Compound; Symmetry; System; Method; Remark; Result
α-eucryptite (LiAlSiO4); R3; -; r²SCAN; -; "powder d_eff 0.02 pm/V; largest second-harmonic generation d coefficient for all-parallel polarisations 0.02 pm/V; Miller's rule coefficient Δ 0.005 pm/V"
K₂P₃ (potassium phosphide); Fmmm; positive charge carriers (holes); r2SCAN + spin-orbit coupling; The undoped crystal's own electrons and holes change the coefficient by 10 μV/K or more up to 10¹⁸ per cm³ at 900 K, and the second set's often at heavier doping and lower temperature too. Those values hang on the gap, and on giving electrons and holes the same relaxation time. r2SCAN usually makes a gap too narrow. HSE06 gives these bands a gap of 1.28 eV; "thermoelectric power at room temperature and a carrier density of 1e+18 cm⁻³ 474 uV/K; thermoelectric power at room temperature and a carrier density of 1e+19 cm⁻³ 280 uV/K; thermoelectric power at room temperature and a carrier density of 1e+20 cm⁻³ 116 uV/K; thermoelectric power at room temperature and a carrier density of 1e+21 cm⁻³ 27 uV/K"
β-calcium metaphosphate; -; -; r²SCAN; -; "Frohlich constant for electrons 2.80; electron polaron binding energy 187 meV; polaron effective mass m*p (electron) 0.99 m_0; average LO phonon energy 64 meV"
K₂Na₂CeO₄ (potassium sodium cerium oxide); C2/m; at 300 K; r²SCAN; -; "κ_lat 4.2 W m⁻¹ K⁻¹; isotopically pure κph 4.2 W m⁻¹ K⁻¹; lattice thermal conductivity of a polycrystal with 100 nm grains 2.9 W m⁻¹ K⁻¹; lattice thermal diffusivity αL 2.0 mm²/s; volumetric heat capacity at constant volume 2.05 MJ/(m³ K); anharmonic linewidth/frequency (heat-capacity-weighted, %) 3.2"